With r²SCAN+rVV10 with HSE06 band edges, we obtain for a MoS<sub>2</sub>/Mo<sub>x</sub>W<sub>1−x</sub>S<sub>2</sub> (x = 0.25) heterobilayer an electron barrier from the lower sheet into the upper of -0.258 eV.
With HSE06 + spin-orbit coupling, we obtain for the In<sub>0.25</sub>Al<sub>0.4375</sub>Ga<sub>0.3125</sub>N/In<sub>x</sub>Ga<sub>1−x</sub>N (x = 0.25) heterojunction, (0001) orientation, at the in-plane lattice constant of ZnO an electron barrier from the first layer into the second of -0.423 eV, a calculated first layer's gap of 2.896 eV and a calculated second layer's gap of 2.291 eV.
Calculations on W(110) on MgCO3(10−14) (calcite structure) with r²SCAN+rVV10 with HSE06 band edges yield an electron barrier of 2.33 eV.
Calculations on a MoSe<sub>2</sub>/Mo<sub>x</sub>W<sub>1−x</sub>Te<sub>2</sub> (x = 0.75) heterobilayer with r²SCAN+rVV10 yield a binding energy of 17.35 meV/Å², a spacing of 3.695 Å and an interface dipole of 0.087 eV.